Calculated properties

| Crystal | Symmetry | System | Method | Remark | Result |
|---|---|---|---|---|---|
| α-aluminum oxide | R-3c | C_Al-v_Al associate, minimum-energy configuration at every charge state | r2SCAN | not checked against measurements | algebraically smallest eigenvalue of Pij, the elastic dipole tensor, in the -2 charge state with EF at the valence-band edge (positive if the crystal expands) 7.7 eV; P2 (principal elastic dipole components ordered P1 ≤ P2 ≤ P3, positive = expansive), q = -2, EF = E_VBM 10.3 eV; most positive principal value of the elastic dipole tensor for charge state -2, Fermi level pinned at the VBM (positive for an expansive defect) 10.3 eV |
| monoclinic hafnia | P2_1/c | N_O-Sn_Hf associate, minimum-energy configuration at every charge state | DD-r2SCAN | not checked against measurements | algebraically smallest eigenvalue of Pij, the elastic dipole tensor, in the +1 charge state with EF at the valence-band edge (positive if the crystal expands) -2.8 eV; P2 (principal elastic dipole components ordered P1 ≤ P2 ≤ P3, positive = expansive), q = +1, EF = E_VBM 0.2 eV; most positive principal value of the elastic dipole tensor for charge state +1, Fermi level pinned at the VBM (positive for an expansive defect) 13.5 eV |
| 3C-silicon carbide | - | Sn_Si-v_Si associate, in the energetically most favorable arrangement on its migration route | HSE06 | not checked against measurements | algebraically smallest eigenvalue of Pij, the elastic dipole tensor, in the +1 charge state with EF at the valence-band edge (positive if the crystal expands) -17.7 eV; P2 (principal elastic dipole components ordered P1 ≤ P2 ≤ P3, positive = expansive), q = +1, EF = E_VBM -6.8 eV; most positive principal value of the elastic dipole tensor for charge state +1, Fermi level pinned at the VBM (positive for an expansive defect) 14.9 eV |